First-principles data

With PET-OMAD-S (machine-learned potential), we obtain for ordered Mg0.5Cd0.5S0.75Se0.25 (Cmmm) a lowest zone-centre optic mode frequency (negative when imaginary) of 56.06 cm-1.
Calculations on WMo3S8 (P-6m2) (+1.5% uniaxial strain along [11-20]) with GFN1-xTB (tight binding) yield a hole eff. mass (directional harmonic avg.) of 1.001 m_e.